1. PdSi (palladium monosilicide) (Pnma): DFT-r2SCAN (remark: not checked against measurements) bulk ballistic conductance per unit area along [001] at 300 K 0.457 ×10¹⁵ S/m²